Calculated properties

RPBE//rev-vdW-DF2 gives Al(CH3)3 on Mo(111) (remark: the same calculation in rev-vdW-DF2 missed its lab check on binding energies; some starts fell apart, so it may be short-lived) a harmonic free energy of adsorption at 10 Pa (200 °C) of -0.40 eV, a harmonic free energy of adsorption at 10 Pa (300 °C) of -0.09 eV and a harmonic free energy of adsorption at 10 Pa (400 °C) of 0.21 eV. rev-vdW-DF2 predicts that adsorbed Si2Cl6 on Si-terminated NiSi2(111) (remark: this method missed its lab check on binding energies) has a harmonic free energy of adsorption at 10 Pa (200 °C) of 0.82 eV, a harmonic free energy of adsorption at 10 Pa (300 °C) of 1.08 eV and a harmonic free energy of adsorption at 10 Pa (400 °C) of 1.33 eV. optB88-vdW//rev-vdW-DF2 gives IrO3 adsorbed on Ir(211) (remark: the same calculation in rev-vdW-DF2 missed its lab check on binding energies) a harmonic free energy of adsorption at 10 Pa (200 °C) of -2.96 eV, a harmonic free energy of adsorption at 10 Pa (300 °C) of -2.67 eV and a harmonic free energy of adsorption at 10 Pa (400 °C) of -2.39 eV. optB88-vdW//rev-vdW-DF2 predicts that adsorbed SiCl3N(CH3)2 on Si-terminated Mo5Si3(110) (remark: the same calculation in rev-vdW-DF2 missed its lab check on binding energies) has a harmonic free energy of adsorption at 10 Pa (200 °C) of 0.62 eV, a harmonic free energy of adsorption at 10 Pa (300 °C) of 0.89 eV and a harmonic free energy of adsorption at 10 Pa (400 °C) of 1.16 eV. r2SCAN+rVV10//rev-vdW-DF2 gives Ti(N(CH3)2)4 adsorbed on Si/Ti-terminated C54-TiSi2(131) (axes a < b < c) (remark: the same calculation in rev-vdW-DF2 missed its lab check on binding energies; some starts fell apart, so it may be short-lived) a harmonic free energy of adsorption at 10 Pa (200 °C) of -1.05 eV, a harmonic free energy of adsorption at 10 Pa (300 °C) of -0.64 eV and a harmonic free energy of adsorption at 10 Pa (400 °C) of -0.24 eV. optB88-vdW//rev-vdW-DF2 predicts that Al/Co-terminated CoAl(110) with adsorbed Al(C2H5)2Cl (remark: the same calculation in rev-vdW-DF2 missed its lab check on binding energies) has a harmonic free energy of adsorption at 10 Pa (200 °C) of -0.41 eV, a harmonic free energy of adsorption at 10 Pa (300 °C) of -0.12 eV and a harmonic free energy of adsorption at 10 Pa (400 °C) of 0.16 eV. optB88-vdW//rev-vdW-DF2 gives Al/Sc-terminated Al3Sc(111) with adsorbed AlH(CH3)I (remark: the same calculation in rev-vdW-DF2 missed its lab check on binding energies; some starts fell apart, so it may be short-lived) a harmonic free energy of adsorption at 10 Pa (200 °C) of -0.57 eV, a harmonic free energy of adsorption at 10 Pa (300 °C) of -0.30 eV and a harmonic free energy of adsorption at 10 Pa (400 °C) of -0.04 eV. r2SCAN+rVV10//rev-vdW-DF2 predicts that surface-bound Al(CH3CH(CH2)CH3)Br2 on Al3Ti (110), Al-terminated (remark: the same calculation in rev-vdW-DF2 missed its lab check on binding energies) has a harmonic free energy of adsorption at 10 Pa (200 °C) of -0.67 eV, a harmonic free energy of adsorption at 10 Pa (300 °C) of -0.38 eV and a harmonic free energy of adsorption at 10 Pa (400 °C) of -0.10 eV. r2SCAN+rVV10//rev-vdW-DF2 gives Rh(EtCp)(cod) adsorbed on Rh(211) (cod: 1,5-cyclooctadiene) (remark: the same calculation in rev-vdW-DF2 missed its lab check on binding energies; some starts fell apart, so it may be short-lived; the slab's lower magnetic state isn't used) a harmonic free energy of adsorption at 10 Pa (200 °C) of -2.53 eV, a harmonic free energy of adsorption at 10 Pa (300 °C) of -2.23 eV and a harmonic free energy of adsorption at 10 Pa (400 °C) of -1.92 eV. RPBE//rev-vdW-DF2 gives Ru(cod)(CO)3 adsorbed on Ru(0001) (cod: 1,5-cyclooctadiene) (remark: the same calculation in rev-vdW-DF2 missed its lab check on binding energies; a ligand is bound by another atom than usual) a harmonic free energy of adsorption at 10 Pa (200 °C) of 0.25 eV, a harmonic free energy of adsorption at 10 Pa (300 °C) of 0.59 eV and a harmonic free energy of adsorption at 10 Pa (400 °C) of 0.93 eV. r2SCAN+rVV10//rev-vdW-DF2 predicts that Hacac adsorbed on Al-terminated θ-CuAl2(001) (Hacac: acetylacetone (enol)) (remark: the same calculation in rev-vdW-DF2 missed its lab check on binding energies) has a harmonic free energy of adsorption at 10 Pa (200 °C) of -0.59 eV, a harmonic free energy of adsorption at 10 Pa (300 °C) of -0.28 eV and a harmonic free energy of adsorption at 10 Pa (400 °C) of 0.03 eV. rev-vdW-DF2 gives Al/Rh-terminated RhAl(110) with adsorbed SiO (remark: this method missed its lab check on binding energies) a harmonic free energy of adsorption at 10 Pa (200 °C) of -1.53 eV, a harmonic free energy of adsorption at 10 Pa (300 °C) of -1.28 eV and a harmonic free energy of adsorption at 10 Pa (400 °C) of -1.03 eV. r2SCAN+rVV10//rev-vdW-DF2 gives CH3N(CH3)CHCHN(CH3)CH3 on Ni-terminated delta-Ni2Si(100) (axes b < a < c) (remark: the same calculation in rev-vdW-DF2 missed its lab check on binding energies) a harmonic free energy of adsorption at 10 Pa (200 °C) of -1.26 eV, a harmonic free energy of adsorption at 10 Pa (300 °C) of -0.96 eV and a harmonic free energy of adsorption at 10 Pa (400 °C) of -0.66 eV. RPBE//rev-vdW-DF2 predicts that SiH3CH3 adsorbed on Si-terminated HfSi(210) (axes b < c < a) (remark: the same calculation in rev-vdW-DF2 missed its lab check on binding energies) has a harmonic free energy of adsorption at 10 Pa (200 °C) of 0.74 eV, a harmonic free energy of adsorption at 10 Pa (300 °C) of 0.99 eV and a harmonic free energy of adsorption at 10 Pa (400 °C) of 1.24 eV. rev-vdW-DF2 predicts that Co/Si-terminated CoSi(100) with adsorbed CH3CN (remark: this method missed its lab check on binding energies) has a harmonic free energy of adsorption at 10 Pa (200 °C) of -0.09 eV, a harmonic free energy of adsorption at 10 Pa (300 °C) of 0.16 eV and a harmonic free energy of adsorption at 10 Pa (400 °C) of 0.40 eV. optB88-vdW//rev-vdW-DF2 gives SiH2Cl2 adsorbed on Si-terminated TaSi2(10-12) (remark: the same calculation in rev-vdW-DF2 missed its lab check on binding energies; some starts fell apart, so it may be short-lived) a harmonic free energy of adsorption at 10 Pa (200 °C) of 0.52 eV, a harmonic free energy of adsorption at 10 Pa (300 °C) of 0.78 eV and a harmonic free energy of adsorption at 10 Pa (400 °C) of 1.03 eV. optB88-vdW//rev-vdW-DF2 gives CH3CH2OH on Ni(111) (remark: the same calculation in rev-vdW-DF2 missed its lab check on binding energies) a harmonic free energy of adsorption at 10 Pa (200 °C) of 0.47 eV, a harmonic free energy of adsorption at 10 Pa (300 °C) of 0.71 eV and a harmonic free energy of adsorption at 10 Pa (400 °C) of 0.95 eV. rev-vdW-DF2 predicts that adsorbed SiCl3I on Si-terminated CoSi2(111) (remark: this method missed its lab check on binding energies) has a harmonic free energy of adsorption at 10 Pa (200 °C) of 0.80 eV, a harmonic free energy of adsorption at 10 Pa (300 °C) of 1.05 eV and a harmonic free energy of adsorption at 10 Pa (400 °C) of 1.30 eV. rev-vdW-DF2 gives CH4 on Pt(111) (remark: this method missed its lab check on binding energies) a harmonic free energy of adsorption at 10 Pa (200 °C) of 0.67 eV, a harmonic free energy of adsorption at 10 Pa (300 °C) of 0.82 eV and a harmonic free energy of adsorption at 10 Pa (400 °C) of 0.98 eV. optB88-vdW//rev-vdW-DF2 gives CoCp2 adsorbed on Co(0001) (remark: the same calculation in rev-vdW-DF2 missed its lab check on binding energies) a harmonic free energy of adsorption at 10 Pa (200 °C) of -0.05 eV, a harmonic free energy of adsorption at 10 Pa (300 °C) of 0.22 eV and a harmonic free energy of adsorption at 10 Pa (400 °C) of 0.49 eV. rev-vdW-DF2 gives 1,3-cyclohexadiene on the Cu(111) surface (chd: 1,3-cyclohexadiene) (remark: this method missed its lab check on binding energies) a harmonic free energy of adsorption at 10 Pa (200 °C) of 0.52 eV, a harmonic free energy of adsorption at 10 Pa (300 °C) of 0.76 eV and a harmonic free energy of adsorption at 10 Pa (400 °C) of 1.00 eV. r2SCAN+rVV10//rev-vdW-DF2 predicts that adsorbed CH2NH on Ni–Si-terminated NiSi(010) (lattice constants ordered b < a < c) (remark: the same calculation in rev-vdW-DF2 missed its lab check on binding energies) has a harmonic free energy of adsorption at 10 Pa (200 °C) of -1.49 eV, a harmonic free energy of adsorption at 10 Pa (300 °C) of -1.22 eV and a harmonic free energy of adsorption at 10 Pa (400 °C) of -0.94 eV. r2SCAN+rVV10//rev-vdW-DF2 predicts that iPr-dad adsorbed on Al/Ni-terminated NiAl(110) (iPr-dad: 1,4-diisopropyl-1,4-diazabutadiene) (remark: the same calculation in rev-vdW-DF2 missed its lab check on binding energies) has a harmonic free energy of adsorption at 10 Pa (200 °C) of -0.91 eV, a harmonic free energy of adsorption at 10 Pa (300 °C) of -0.59 eV and a harmonic free energy of adsorption at 10 Pa (400 °C) of -0.29 eV. rev-vdW-DF2 gives SiH3Cl adsorbed on Si-terminated MnP-type RhSi(011) (axes b < a < c) (remark: this method missed its lab check on binding energies; some starts fell apart, so it may be short-lived) a harmonic free energy of adsorption at 10 Pa (200 °C) of 0.55 eV, a harmonic free energy of adsorption at 10 Pa (300 °C) of 0.78 eV and a harmonic free energy of adsorption at 10 Pa (400 °C) of 1.01 eV.